Computed values

Calculations on ferroelectric SnPS₃ with rVV10 yield a me* of 0.50 m0.

With PBE0, we obtain for CsInSe in Cmcm a calculated energy band gap of 1.10 eV.

Calculations on ordered Ta₀.₂₅Nb₀.₇₅P in C2/m with MACE-MPA-0 (machine-learned potential) yield a frequency of the lowest Γ-point optical mode (negative values denote imaginary frequencies) of -116.0 cm^-1.

Calculations on Sn₃HfTi₂O₉ in P4mm (on the lattice of Pb3HfTi2O9) with DFT-PBE yield an average nearest-neighbor distance ⟨dNN⟩ of 2.009 Å and an avg. NN distance at the Sn site (4 neighbors) of 2.401 Å.

Calculations on NiPd in R-3m with WC yield a density of states within about 0.2 eV of the Fermi energy of 1.671 states/eV per atom, a Fermi velocity averaged over the Fermi surface of 2.738 10⁵ m/s, a spin polarisation of the electronic states near the Fermi level of -79.21 % and a highest spin moment of any atom of 0.816 μ_B.

With PET-OMAD-S (machine-learned potential), we obtain for Ga₈P₅As₂Sb in R3m a mean atomic volume of 21.7 Å3/atom.

Calculations on NbN in I4₁md with hybrid DFT (HSE06) yield a calculated energy band gap of 0.90 eV. Measurements on NbN (δ, cubic, Fm-3m) find a band gap of 0 eV (a metal, no gap).

With DFT-PBEsol, we obtain for AlGaPAs in Pmc21 (at 0.5 GPa) (remark: doubtful) an εs of 12.3.

With DFT-PBEsol, we obtain for Ti5Ge3 in P63/mcm (+1% biaxial strain in the (0001) plane) a calculated energy band gap of 0.00 eV. Experiment gives unstrained Ti5Ge3 (P63/mcm) a band gap of 0 eV (metallic, no gap).

With SevenNet-l3i5+D3(BJ) (machine-learned potential), we obtain for Cd3In2SnO8 in Cm (+0.8% biaxial strain in the (010) plane) a total energy per atom referenced to zero strain of 0.754 meV per atom and a mean in-plane normal stress in the tension-positive convention of 1.006 GPa.

With DFT-PBEsol, we obtain for PtAgCu₂ in P2 (on the lattice of NiAgCu2) a calculated energy band gap of 0.00 eV.

With SevenNet-l3i5 (machine-learned potential), we obtain for CaSnZr2Se6 in P4/mmm a frequency of the lowest Γ-point optical mode (negative values denote imaginary frequencies) of -111.5 cm^-1.